DFT results

Within harmonic transition-state theory on RPBE//rev-vdW-DF2, the elementary step CH3* → CH2* + H* on the Al-terminated (110) surface of γ-TiAl is found to have a log₁₀ of the forward rate constant k_f (s⁻¹) at 200 °C of -1.1, a log₁₀ of the forward rate constant k_f (s⁻¹) at 300 °C of 1.1, a log₁₀ of the forward rate constant k_f (s⁻¹) at 400 °C of 2.6 and a base-10 logarithm of the per-site reverse rate constant in s⁻¹ at 300 °C and unit coverages of -0.1.

a single Co adatom on one layer of pseudomorphic Ag on Pt(111) was studied in DFT (PBEsol) (remark: the added element's arrangement is assumed), where its d_min(adatom–Ag) at the lowest-energy adsorption site equals 2.51 Å, its adatom height at the lowest-energy site, relative to the outermost atom of the clean surface equals 1.88 Å, its Bader charge at the most stable site equals 0.28 e, its adatom local spin magnetic moment, magnitude, by Hirshfeld analysis at the energetically most favorable site equals 2.16 μ_B and its E_hcp − E_fcc equals 0.009 eV.

the TiH2 + F⁺ + 2e⁻ channel in the electron ionization of gas-phase TiH2F was studied in ωB97M-V//ωB97X-D3(BJ) (remark: not checked against measurements; an electronic state is unsure), where its thermochemical reaction threshold ΔE(0 K) equals 23.68 eV.

Within DFT (r2SCAN), Se on N's site in α-Si3N4 (P31c) (on the 6c site with 3 Si neighbours at a mean 1.73 Å) is found to have a shortest Se–Si bond length, q = +1 of 2.16 Å, a Se displacement from the ideal lattice site, charge state +1 of 0.61 Å, a shortest Se–Si bond length, q = -1 of 2.18 Å, a Se displacement from the ideal lattice site, charge state -1 of 0.49 Å, a shortest Se–Si bond length, q = -2 of 2.27 Å and a Se displacement from the ideal lattice site, charge state -2 of 1.96 Å.

Within r2SCAN+rVV10, a free-standing fluorite (Fm-3m) CeO2(111) slab with 5 cation layers (surface loading of 5 H2O for every 51 Å² of each face) (remark: not checked against measurements) is found to have a d_1,2 (cation layers numbered from the surface, mean of both surfaces) of 3.125 Å and a d_2,3 (cation layers numbered from the surface, mean of both surfaces) of 3.134 Å.

An In atom (bonded to 6 O; 3.76 Å from the defect) at interstitial H (charge -1; as a hydroxyl; nearest metals Zn at 2.1 Å, In at 2.5 Å, In at 2.5 Å, In at 2.6 Å and In at 3.2 Å) in amorphous InZnO_x (In/Zn = 5/1) was studied in DFT (r2SCAN) (remark: not checked against measurements; a learned potential made the glass; it may ionize in a larger cell; metals trap two of the electrons, and in HSE06 such forms are almost never as stable as charge +1; without the cell's charged background, about 0.2 eV higher per unit of positive charge; with the core hole its sign may differ), where its initial-state contribution to the In 1s binding energy shift from the average over In atoms in the defect-free film equals -0.44 eV and its defect-induced initial-state shift in the In 1s binding energy of the same atom equals -0.03 eV.

the gas-phase reaction InH2(NHtBu) → InH + tBuNH2 was studied in PBE0-D3(BJ) (remark: not checked against measurements), where its reaction enthalpy at 298 K equals 22.5 kJ/mol and its ΔrS(298 K, 1 bar) equals 138 J/(mol K).

Within r2SCAN+rVV10, the reaction Si-N + HF → Si-F + H-N of one molecule with one Si-N bond in amorphous Si2N2O (at one 1.75 Å bond picked as typical, with the attacked Si bonded to 2 O and 2 N, and the leaving N to 3 Si at angles of 131° and 132° to the bond) (remark: barely checked against measurements; a learned potential made the glass; probably about 0.2 eV too low, to judge by coupled cluster on molecules) is found to have a transition state energy E_TS (referenced to the free gas and pristine glass) of 1.23 eV and a transition-state energy above the molecule's lowest state beside the bond of 1.61 eV.

the aqueous equilibrium [CoF5(H2O)]²⁻ ⇌ [CoF5(OH)]³⁻ + H⁺ was studied in r2SCAN-D4/SMD//B3LYP-D4 with no outer waters and a literature proton hydration energy (remark: the same calculation in ωB97M-V/SMD missed its lab check; the method's mean absolute error on like measurements is 4.0 log units; a species may have a lower form), where its acidity constant pK_a at 25 °C equals 14.9.

Within hybrid DFT (HSE06), interstitial hydrogen near the Si4O5N2/Si(001) heterointerface (4.3 Å deep in the amorphous Si4O5N2 measured from interface #1, number of bonds: 1 to N for charge +1 e, 1 to Si for charge -1 e) (remark: one site in one model; one charge is only metastable; this method missed its lab check) is found to have a (0/-1) charge transition level above the VBM of amorphous Si4O5N2 of 1.92 eV and an E_c − E(0/-1), amorphous Si4O5N2 of 4.08 eV.

Within optB88-vdW//rev-vdW-DF2, the reaction 3 RhCp(CO)2(g) + 4/3 Si3H8(g) → Rh3Si4(s) + 3 CpH(g) + 6 CO(g) + 23/6 H2(g) (remark: this method missed its lab check, putting depositions too far uphill) is found to have a ΔE_elec of reaction of -1.49 eV, a Gibbs free energy of reaction at 200 °C and 1 bar partial pressure of each gas of -6.68 eV, a Gibbs free energy of reaction at 300 °C and 1 bar partial pressure of each gas of -7.69 eV and a Gibbs free energy of reaction at 400 °C and 1 bar partial pressure of each gas of -8.68 eV.

Within harmonic transition-state theory on r2SCAN+rVV10//rev-vdW-DF2, AlH(CH3)2Br(a) → AlH(CH3)2(a) + Br(a) on the Al-terminated (110) face of Al3Ta (remark: the same calculation in rev-vdW-DF2 missed its lab check on barriers; the barrier may be too low, as DFT didn't follow the whole path) is found to have a log₁₀ of the forward rate constant k_f (s⁻¹) at 200 °C of 7.5, a log₁₀ of the forward rate constant k_f (s⁻¹) at 300 °C of 8.2, a log₁₀ of the forward rate constant k_f (s⁻¹) at 400 °C of 8.7 and a base-10 logarithm of the per-site reverse rate constant in s⁻¹ at 300 °C and unit coverages of 5.5.

Within DFT (r2SCAN), an additional copper atom in the amorphous Zr61Ni39 matrix (relaxed from the largest voids, site-averaged) (remark: a learned potential made the glass) is found to have a QTAIM charge of Cu at the saddle point of the hop with the smallest migration barrier of -1.12 e, a Bader volume of Cu at the transition state of the easiest hop of 18.1 Å^3, a Cu magnetic moment at the saddle point of the easiest hop of 0.0 μ_B and a d_NN(Cu) at the saddle point of the lowest-barrier hop of 2.37 Å.

Within DFT (r2SCAN), a Ga atom (bonded to 4 O; 3.96 Å from the defect) at an O vacancy (charge 0; the missing O was bonded to 2 Ga and 2 Zn; nearest metals Zn at 1.6 Å, Ga at 1.6 Å, Zn at 2.2 Å, Ga at 2.3 Å and Ga at 3.2 Å) in amorphous GaZnO_x (Ga/Zn = 5/1) (remark: not checked against measurements; a learned potential made the glass; with the core hole its sign may differ) is found to have an initial-state contribution to the Ga 1s binding energy shift from the average over Ga atoms in the defect-free film of -0.31 eV and a defect-induced initial-state shift in the Ga 1s binding energy of the same atom of 0.07 eV.

Within a collision-limit estimate on ωB97M-V//PBE0-D3(BJ), the gas-phase reaction SiH2(NH3) → SiH2 + NH3 (remark: not checked against measurements) is found to have a common logarithm of an upper bound on the high-pressure-limit rate constant in s⁻¹ at 200 °C of 4.9, a common logarithm of an upper bound on the high-pressure-limit rate constant in s⁻¹ at 300 °C of 7.0 and a common logarithm of an upper bound on the high-pressure-limit rate constant in s⁻¹ at 400 °C of 8.4.

Within DFT (r2SCAN), an O atom (bonded to 2 In, 1 Ga and 1 Zn; 3.50 Å from the defect) at interstitial H (charge -1; as a hydroxyl; nearest metals Zn at 2.6 Å, In at 2.7 Å, In at 2.7 Å, Ga at 3.0 Å and Ga at 3.3 Å) in low-density a-InGaZnO4 (ρ = 5.24 g/cm³) (remark: not checked against measurements; a learned potential made the glass; metals trap two of the electrons, and in HSE06 such forms are almost never as stable as charge +1; includes a lasting rearrangement of the glass; without the cell's charged background, about 0.2 eV higher per unit of positive charge; with the core hole its sign may differ) is found to have an initial-state contribution to the O 1s binding energy shift from the average over O atoms in the defect-free film of 0.34 eV and a defect-induced initial-state shift in the O 1s binding energy of the same atom of 0.13 eV.